Calculated properties

bare W(110) versus amorphous Si3N4 with 4.3 NH2 and 4.3 NH per nm², initial uptake of bis(diethylamino)silane after the inhibitor aniline (100 Pa; a layer with a one-molecule gap in each cell wherever it stays), precursor at 10 Pa | transition-state theory on rev-vdW-DF2//r2SCAN+rVV10 (no better than guessing on published processes) (remark: this method missed its lab check on sticking probabilities; first steps on ideal surfaces, not a film's selectivity; one patch of a glass that a learned potential made; the slab has a lower form; this approach missed its lab check on selectivity; uptake on W(110) may be too high) | log10 of the uptake rate ratio of W(110) to Si3N4 at 150 °C: 13.5 | log10 of the uptake rate ratio of W(110) to Si3N4 at 250 °C: 12.4 | log10 of the uptake rate ratio of W(110) to Si3N4 at 350 °C: 11.6